DFT results

* P21/c-phase HfO2 with 12.5% of cation sites Gd, 6.25% of cation sites Ti and 3.12% of O sites vacant to compensate charge, fully relaxed, single Hf26Gd4Ti2O62 SQS: hybrid DFT (HSE06) (remark: not checked against measurements; 4f levels left out) calculated band gap (counting any defect levels) 4.62 eV
* wurtzite GaN (P63mc), interstitial Ru, net spin 1 μB at charge +1 and 0 μB at charge 0, in a metastable form at charge +1: DD-r2SCAN (remark: one charge is never the lowest (negative U); the spin is unsure) (1+/0) donor level above the valence band 2.61 eV, (1+/0) donor level below the conduction band 1.08 eV
* zinc-blende BP (F-43m), Sb on B's site, charge +2, no free-carrier scattering, 1e20 defects/cm³: r2SCAN + T-matrix and Boltzmann transport (remark: this method missed its lab check on dopants that give free carriers) mean inverse phonon lifetime at 1.5 THz from defect-induced force-constant changes alone 0.028 ns⁻¹, mean inverse phonon lifetime at 2 THz from defect-induced force-constant changes alone 0.091 ns⁻¹, mean inverse phonon lifetime at 3 THz from defect-induced force-constant changes alone 0.52 ns⁻¹, mean inverse phonon lifetime at 4 THz from defect-induced force-constant changes alone 2.0 ns⁻¹, mean inverse phonon lifetime at 6 THz from defect-induced force-constant changes alone 29 ns⁻¹, mean inverse phonon lifetime at 8 THz from defect-induced force-constant changes alone 120 ns⁻¹
* m-ZrO2, oxygen self-interstitial (O(i)), net charge +2 e: DFT (r2SCAN) Q_O (Bader, single atom at r = 0.0 Å from the defect centre) -0.16 e, average partial charge from Bader analysis of 2 oxygen atoms 1.5 Å away from the defect center -0.70 e, Q_Zr (Bader, single atom at r = 2.3 Å from the defect centre) 2.63 e, average partial charge from Bader analysis of 2 oxygen atoms 2.4 Å away from the defect center -1.27 e, Q_Zr (Bader, single atom at r = 2.6 Å from the defect centre) 2.68 e, Q_O (Bader, single atom at r = 2.7 Å from the defect centre) -1.35 e
* BCl3 on the bare copper (111) surface, associative (non-dissociative) adsorption at 1.14 nm⁻²: r2SCAN+rVV10 shortest Cl-Cu bond length between adsorbate and surface 2.45 angstrom, shortest B-Cu bond length between adsorbate and surface 2.31 angstrom, maximum adsorption-induced B–Cl bond length change 0.129 angstrom
* gas-phase dissociative ionization e⁻ + Si(NMe2)2 → Si(NMe2)⁺ + NMe2 + 2 e⁻: r2SCAN-D4//ωB97X-D3(BJ) (remark: not checked against measurements) thermochemical reaction threshold ΔE(0 K) 9.84 eV
* the reaction CH3CO* → CH3C* + O* on Ru(0001): harmonic transition-state theory on r2SCAN+rVV10//rev-vdW-DF2 (remark: the same calculation in rev-vdW-DF2 missed its lab check on barriers) log10 of the rate constant of the forward reaction in s⁻¹ at 200 °C 3.4, log10 of the rate constant of the forward reaction in s⁻¹ at 300 °C 5.0, log10 of the rate constant of the forward reaction in s⁻¹ at 400 °C 6.0, log10 of the reverse rate constant in s⁻¹ at 300 °C, per site at unit coverages -6.8
* surface of amorphous InGaZnO4, initially clean, on which O atoms at an areal density of 6.0 nm⁻² have each been replaced with 2 Cl, removal of one surface atom as ZnCl2(g), surface unit cell of 1.16 nm²: HSE06//r2SCAN+rVV10 (remark: not checked against measurements; a rebuilt layer, which a real surface needn't reach; an upper bound; one patch of a glass that a learned potential made) lowest removal energy found among the sites, with any ligands supplied by the surface 1.12 eV
* regular Si-Si bond with added 2 H near the interface of nitrided SiO2 on Si(001), 1.2 Å deep in Si, measured from interface 1: HISS (remark: one site in one model; not checked against measurements) total energy gain from adding 2 free H atoms, charge state 0 throughout 4.87 eV, binding energy (positive if bound) relative to 2 free H atoms (Fermi level at the VBM of Si) 4.87 eV, binding energy (positive if bound) relative to 2 free H atoms (Fermi level at mid-gap of Si) 4.87 eV, binding energy (positive if bound) relative to 2 free H atoms (Fermi level at the CBM of Si) 4.87 eV
* Cl-atom loss on electron ionization of gaseous HfCl(NH2) (products: Hf(NH2)⁺ + Cl + 2 e⁻): PBE0-D3(BJ)//ωB97X-D3(BJ) (remark: not checked against measurements; the spin-orbit correction may lower a closed shell slightly too much) thermochemical reaction threshold ΔE(0 K) 11.45 eV
* surface decomposition of Al(C2H5)2F* to Al(C2H5)2* + F* on the Al termination of Al3Ta(110): rev-vdW-DF2 (remark: this method missed its lab check) activation energy from the adsorbed reactant 0.66 eV, Ea,app (from the gas-phase reactant) -1.08 eV
* an O vacancy near the interface of amorphous ZrO2 on amorphous Al2O3, 0.5 Å into the amorphous Al2O3 from interface 2, at a site bonded to 2 Al + 1 Zr: DFT (r2SCAN) (remark: one site in one model; a nearby site is lower; a lower state of another sort isn't counted; a lower structure may be missing; the same calculation in HSE06 missed its lab check) trap energy ET − EV for the +2/+1 transition, with respect to the a-ZrO2 valence band 2.27 eV
* α-cristobalite SiO2(101) with 4.9 single silanols per nm², C atom (in C7H9Ru; bonded to H, 2 C and Ru; one of 4 alike) of the adsorbed product of the step O-H* + Ru(EtCp)(dmpd) → O-Ru(EtCp)* + Hdmpd (dmpd = 2,4-dimethylpentadienyl), coverage 0.61 per nm²: r2SCAN on r2SCAN+rVV10 geometries (remark: the product may have lower forms) Bader atomic charge q(C) in the electronic ground state -0.08 e, Bader charge on core-ionised C, counting the hole's positive charge -1.17 e, adsorbate Bader electron gain in the core-hole state (overstates charge transfer) 0.15, spread of initial-state C 1s binding-energy shifts over like sites (maximum minus minimum) 0.15 eV
* gaseous C2H3Cl⁻, doublet, in loosely held pieces, anion of: chloroethylene: ωB97X-D3(BJ) (remark: the ion is at best metastable) minimum interatomic separation between C and H 1.090 angstrom, interatomic distance d(C-C) 1.307 angstrom, minimum interatomic separation between C and Cl 3.426 angstrom
* diffusion of the interstitial O along the Σ5 (210)[001] symmetric tilt grain boundary in CsCl-type NiAl: DFT (PBEsol) (remark: not checked against measurements) segregation energy relative to the same defect in bulk NiAl (negative = favourable) -2.08 eV
* organosilicate glass (SiCOH) with 25% of its bridges as Si-CH2-Si (Si32C16O48H32 model), one Ar atom, at rest in the lowest-energy site of one cell, centered 2.75 Å from the nearest atom of the pristine glass, shortest contact Ar–H 2.85 Å: r2SCAN+rVV10 (remark: the glass is a bond-switching model) highest harmonic frequency of the guest (host atoms fixed) 70 cm⁻¹, harmonic wavenumber ν̃ of the 2nd highest guest mode in a rigid glass matrix 60 cm⁻¹, rigid-host harmonic frequency ω of guest mode 3 (in descending order of frequency) 30 cm⁻¹
* wurtzite AlN with Zn on 12.5% of the cation sites and Mo on 4.17% of the cation sites, stress-free, one quasi-random Al40Zn6Mo2N48 cell: r2SCAN+rVV10 calculated density 3.776 g/cm^3
* gas-phase DEA reaction CoF2(NH2) + e⁻ → CoF(NH2)⁻ + F: B2GP-PLYP-D3(BJ)//ωB97X-D3(BJ) (remark: not checked against measurements; spin-contaminated) thermochemical reaction threshold ΔE(0 K) 2.04 eV
* H-adsorbed Pt(111) (θ = 3.7 H/nm², initially adsorbate-free surface), surface unit cell of 0.80 nm²: r2SCAN+rVV10 (remark: r2SCAN+rVV10's magnetism here may be an artefact; this method missed its lab check on level shifts) electron work function 5.65 eV, Δφ vs. the unmodified surface -0.14 eV
* InF3(01-12), ligand transfer F* + BCl3 → Cl* + BFCl2, which hands Cl to a top In atom (originally bonded to 6 F), surface unit cell of 1.17 nm²: transition-state theory on HSE06-D3(BJ)//r2SCAN+rVV10 (remark: r2SCAN+rVV10 missed its lab check on barriers; a lower path may exist; the saddle may be that of another motion) log10 of the gas-surface reaction rate per open site in s⁻¹ at 1 Torr and 250 °C, gas phase as the initial state 4.4, log10 of the gas-surface reaction rate per open site in s⁻¹ at 1 Torr and 350 °C, gas phase as the initial state 4.0, lg(k/s⁻¹) at 150 °C, reactant already adsorbed 11.1, lg(k/s⁻¹) at 250 °C, reactant already adsorbed 11.5, lg(k/s⁻¹) at 350 °C, reactant already adsorbed 11.8
* amorphous indium gallium zinc oxide with an atomic ratio of In:Ga:Zn = 10:1:1, In atom (neighbours O at 2.12, 2.13, 2.15, 2.18, 2.29 and 2.31 Å; nearest metal In at 3.11 Å; 2.67 Å from the defect) at interstitial H (charge +1; as a hydroxyl; nearest metals In at 2.6 Å, In at 2.7 Å, In at 2.8 Å, Ga at 3.0 Å and In at 3.2 Å): r2SCAN ΔSCF (remark: not checked against measurements; a learned potential made the glass; without the cell's charged background, about 0.2 eV higher per unit of positive charge) In 3d XPS binding energy shift vs. the mean over In atoms in the defect-free film -0.03 eV
* Gd-doped 180° (010) domain wall (Gd on the Zr site) in the polar orthorhombic Pca2_1 phase of ZrO2, Pbca-type wall (tetragonal X2⁻ mode changes sign, polar layers in register), net charge -1, defect at fractional position (0, 0, 0) of the nonpolar parent, wall area 54 Å² per defect, wall migration by the shift-across path (O crosses the cation plane): r2SCAN+rVV10 (remark: not checked against measurements) energy barrier for moving the defect-free domain wall over the same wall area 0.656 eV
* β-Si3N4(0001) with 6.0 NH2/nm² and 6.0 NH/nm², band of the antisymmetric deformation of CH3 bonded to N (4 modes per cell) at the reacting site after the step N-H* + SiMe3(NMe2) → N-SiMe2(NMe2)* + CH4, 1.5 nm² supercell: r2SCAN+rVV10 (remark: such values missed their lab check in r2SCAN+rVV10; the product may have lower forms) lowest harmonic frequency in the band 1462 cm⁻¹, position of the band's highest-lying mode in the harmonic approximation 1507 cm⁻¹, harmonic wavenumber for polarization perpendicular to the surface 1493 cm⁻¹, harmonic wavenumber for an electric field parallel to the surface 1481 cm⁻¹
* wurtzite AlN with Mg on 25% of the cation sites and Ta on 12.5% of the cation sites, (0001) film at +3% biaxial strain, one quasi-random Al30Mg12Ta6N48 cell, lowest unconstrained path found for polarization reversal in 48 formula units: HSE06 on r2SCAN+rVV10 geometries calculated band gap (at the transition state) 2.96 eV